Computed values

[r²SCAN+rVV10 with HSE06 band edges] AlN(11-20) grown on rhombohedral Al2O3(01-12), lattice match 2: VBM of AlN relative to Al2O3 = 1.49 eV, CBM of AlN relative to Al2O3 = -1.06 eV